{"formula": "LiTiOF₃", "sg": "#33", "xc": "DFT (r2SCAN)", "net magnetization [μB/atom]": 0.00}
{"formula": "MgHg₂Se₃", "sg": "#44", "xc": "r²SCAN+rVV10", "net magnetization [μB/atom]": 0.00}
{"formula": "CeNiC2", "sg": "Cc", "xc": "DFT (r2SCAN)", "net magnetization [μB/atom]": 0.27}
{"formula": "BaReO₃", "sg": "#221", "xc": "DFT (r2SCAN)", "net magnetization [μB/atom]": 0.00}
{"formula": "Zr₂Rh₃Sn₃", "sg": "#193", "xc": "DFT (PBE)", "net magnetization [μB/atom]": 0.00}
{"formula": "Rb₄CuSi₂O₇", "sg": "#2", "xc": "DFT (r2SCAN)", "net magnetization [μB/atom]": 0.00}
{"formula": "Cs2PbCrCl6", "sg": "C2/c", "xc": "r²SCAN+U+rVV10", "remark": "the magnetic order is undecided", "net magnetization [μB/atom]": 0.40}
{"formula": "RbW₃O₈", "sg": "#164", "xc": "DFT (r2SCAN)", "net magnetization [μB/atom]": 0.00}
{"formula": "AgFeF₃", "sg": "#63", "xc": "r²SCAN+U", "net magnetization [μB/atom]": 0.00}
{"formula": "Ta2VCo", "sg": "Amm2", "xc": "DFT (r2SCAN)", "remark": "the magnetic order is undecided", "net magnetization [μB/atom]": 0.00}
{"formula": "YbNi₂H₇", "sg": "#191", "xc": "DFT (r2SCAN)", "net magnetization [μB/atom]": 0.00}
{"formula": "Nb₆IrSi", "sg": "#200", "xc": "DFT (r2SCAN)", "net magnetization [μB/atom]": 0.00}